At the r2SCAN+rVV10 level, (ClO2)RhF5 (P21/c) shows a computed band gap E_g of 0.46 eV.